According to PET-OMAD-S (machine-learned potential), wurtzite gallium phosphide (+0.5% equibiaxial strain in (11-20)) has a strain energy per atom of 0.545 meV per atom and a mean in-plane stress σ∥ (positive = tensile) of 0.832 GPa. At the PET-OMat-S (machine-learned potential) level, chalcopyrite BeSiN2 (I-42d) (-0.75% biaxial strain in the (100) plane) shows a strain energy per atom of 1.279 meV per atom and a mean in-plane stress σ∥ (positive = tensile) of -3.227 GPa.